Simulation summary

When SrZnSnSe$_{4}$ (Ama2) is calculated with G₀W₀@r2SCAN, before the exciton, the computed band gap by G0W0, before the exciton is 3.07 eV. When BaSrSi4O4N4 (P1) is calculated with G₀W₀@r2SCAN, before the exciton, the computed band gap by G0W0, before the exciton is 6.65 eV.